Computed values

Hg₄Br₃Cl₃I₂ [Fmm2] was studied in PBEsol+D3(BJ) (remark: doubtful: it includes the strain energy of another functional's geometry), where its alloy formation enthalpy from the Pmm2 parent compounds Hg₂Br₃I and Hg₂Cl₃I equals 4.026 meV per atom.
AuGaSe₂ [P4₂/m] was studied in PBEsol, where its Debye temperature derived from elastic moduli equals 102.9 K.
Within r²SCAN, NiCu₄ [I4/m] (biaxial ε∥ = +1.2%, (001) plane) is found to have a cell parameter a of 5.671 Å, a unit-cell parameter c of 3.499 Å, a ρ of 9.232 g/cm^3, an average nearest-neighbor distance of 2.497 Å, a min. Cu–1NN distance of 2.496 Å and a distance from Cu to its farthest first-shell neighbor of 2.554 Å.
Y4P3Sb [Cmmm] (on the lattice of Y4As3Sb) was studied in r2SCAN+SOC, where its density of states N(E) averaged over approximately EF ± 0.2 eV equals 0.078 states/eV per atom.
Within PBEsol, Zn₄NiAu [P4/mmm] (with the lattice vectors of Pt₄NiAu) (remark: without LO-TO splitting) is found to have a highest-frequency Γ mode without LO–TO splitting of 205 cm⁻¹.
Within DSH, In₃AlS₆ [Cm] is found to have a computed direct band gap of 2.257 eV.
SrPdMnSiGe [C2] was studied in r²SCAN, where its density of states N(E) averaged over approximately EF ± 0.4 eV equals 0.413 states/eV per atom, its spin polarization near the Fermi level equals 21.22 %, its highest Gamma-point phonon wavenumber of the calculated cell equals 306.5 cm⁻¹, its maximum atom-resolved spin moment equals 3.789 μ_B and its alloy formation enthalpy from the I-4m2 parent compounds SrPdMnGe₂ and SrPdMnSi₂ equals -1.157 meV per atom.
Sr₂Al₂Si₂P₃N₃ [P1] was studied in BLYP, where its CBM effective mass equals 0.52 m₀.
PdNi₂Sn [P4/mmm] was studied in PET-OMat-S (machine-learned potential), where its ΔEf equals -0.3 eV atom⁻¹.
Li₇TaO₆ [R3] (biaxial ε∥ = -2.25%, (11-20) plane) was studied in LDA, where its computed energy band gap equals 4.4 eV.
Within r²SCAN, YTa₂Ge₂ [I4/mmm] is found to have an atomic volume of 19 A^3/atom.
VRhSb [F-43m] (at 5 GPa) was studied in MACE-MPA-0 (machine-learned potential), where its lowest optical phonon frequency at Γ (imaginary shown as negative) equals 158.6 cm⁻¹.
Rh₂In₃ [P-3m1] (at 16 gigapascals) was studied in HSE03, where its computed energy band gap equals 0.0 eV.
LiBa₂CuSb₂ [P-6m2] was studied in HSE06, where its CBM effective mass equals 0.33 m₀.
GeSi₄ [Imma] was studied in GFN1-xTB (tight binding), where its atomic volume equals 22 A^3/atom.
AgMnInS₃ [P1] was studied in HSE06, where its atomic volume equals 24 A^3/atom.